A neutral H vacancy in Rb2PdH6 [Fm-3m] (36-atom cell) was studied in GGA-PBEsol, where its net spin magnetization integrated over the cell equals 1 μB and its maximum local spin moment equals 0.169 μB.
A Sb_{Ge} center in Mo₄AlGeC₂ [P6̄m2] (1 out of 4) was studied in PET-MAD-S 1.6 (machine-learned potential), where its substitution energy E_sub equals 0.8 eV.